Simulation summary

TiRhCuSn (F-43m) by PET-OMat-S (machine-learned potential) => atomic volume 15.7 A^3/atom
palladium dioxide (P63mc, #186) by rev-vdW-DF2 => C33 45.77 GPa, C44 15.13 GPa, Hill-averaged Poisson ratio 0.260